| formula | functional | shortest B-Co distance (adsorbate B, surface Co) [Å] | shortest H-Co distance (adsorbate H, surface Co) [Å] | shortest C-Co distance (adsorbate C, surface Co) [Å] | shortest O-Co distance (adsorbate O, surface Co) [Å] | max. B-H bond length (adsorbate) [Å] | B–O bond length in the adsorbate [Å] |
|---|---|---|---|---|---|---|---|
| BH2OC(CH3)(CHC(CH3)(O)) adsorbed on the Co (0001) facet | rev-vdW-DF2 | 2.02 | 1.64 | 2.01 | 2.00 | 1.33 | 1.44 |